| formula | space group | functional | result |
|---|---|---|---|
| CsCl-type VMn | - | DFT (r2SCAN) | permittivity at 633 nm (ε1) 7.0; permittivity at 633 nm (ε2) 18 |
| yttrium vanadium zinc nitride Y2VZnN | P4/mmm, No. 123 | DFT (r2SCAN) | reflectance (450 nm) 48 %; reflectance (550 nm) 51 %; reflectance (633 nm) 54 %; reflectance (650 nm) 54 % |
| Sr-Pt-Sn compound Sr3Pt4Sn4 | I-43m, No. 217 | DFT (r2SCAN) | colour CIELAB (L*) 79; colour CIELAB (a*) 1; colour CIELAB (b*) 5; colour CIELAB (C*) 5 |
| PaO(PO4) | C2/c, No. 15 | r2SCAN shifted to the HSE06 gap | onset of direct absorption at 1 per μm 5.34 eV; calculated onset above band gap 0.32 eV; onset of direct absorption at 10 per μm 5.65 eV; direct absorption at 589 nm 0.00 per μm; efficiency of an ideal solar cell 0.5 μm thick by direct absorption 0.0 % |
| francium rubidium platinum oxide FrRb2PtO2 | Pnnm, No. 58 | r2SCAN+rVV10 | hole mass (along a) 6.9 m_e; hole mass (along c) 10 m_e; hole mass (along b) 16 m_e |
| Ca-Zr-Pd compound CaZrPd6 | P4/mmm, No. 123 | DFT (r2SCAN) | mean Bader charge (Ca) 1.33 e; mean Bader charge (Zr) 1.83 e; mean Bader charge (Pd) -0.53 e |
| calcium gallium germanide CaGa3Ge | Cm, No. 8 | DFT (r2SCAN) | resistivity times mean free path along worst axis 42.4 ×10⁻¹⁶ Ω m² |
| strontium lanthanum arsenide SrLa2As3 | P-3m1, No. 164 | r2SCAN+rVV10 | plasma frequency 2.64 eV; rms Fermi velocity 2.99 ×10⁵ m/s; resistivity times mean free path 22.8 ×10⁻¹⁶ Ω m²; lowest plasma frequency 2.17 eV; highest plasma frequency 2.84 eV; resistivity times mean free path along best axis 20.3 ×10⁻¹⁶ Ω m² |